We ran LDA+U on a neutral Tl vacancy in Tl2SiF6 (space group Fm-3m) (36-atom cell) and found that its net spin magnetisation per cell is 0.967 Bohr magnetons and its highest spin moment of any atom is 0.424 Bohr magnetons.